Calculated properties

Formula, Symmetry, Case, Functional, Remark, Formation energy with the Fermi level at midgap [eV]
MgZrN2, R-3m, "Mg_Zr, in the growth environment that most promotes this defect", r2SCAN with HSE06 band edges, further charges may be stable, 1.43